Calculated properties

r2SCAN+rVV10 predicts that Y,W co-doped antipolar orthorhombic Pbca HfO₂ with 6.25% Y and 3.12% W on the cation sites (stress-free, one quasi-random Hf29Y2WO64 cell) has an Y effective coordination number of 6.9, a mean Y bond length of 2.262 Å, a Hf effective coordination number of 6.8, a mean Hf bond length of 2.133 Å, a W effective coordination number of 6.6 and a mean W bond length of 1.982 Å.
r2SCAN+rVV10 gives polar orthorhombic (Pca21) Hf₀.₅Zr₀.₅O₂ with Y on 6.25% of the cation sites and H on 3.12% of the anion sites (stress-free, one quasi-random Hf15Zr15Y2O62H2 cell) an Y effective coordination number of 6.9, a mean Y bond length of 2.255 Å, a Hf effective coordination number of 6.8, a mean Hf bond length of 2.131 Å, a Zr effective coordination number of 6.7 and a mean Zr bond length of 2.143 Å.
r2SCAN+rVV10 predicts that polar Pca2₁ Hf₀.₅Zr₀.₅O₂ with cation-site fractions of 6.25% Y and 6.25% Ta (clamped to the polar phase's (001) plane at -2% biaxial strain, in its own lowest orientation, one quasi-random Hf14Zr14Y2Ta2O64 cell) has an Y effective coordination number of 6.7, a mean Y bond length of 2.256 Å, a Hf effective coordination number of 6.7, a mean Hf bond length of 2.131 Å, a Zr effective coordination number of 6.7 and a mean Zr bond length of 2.144 Å.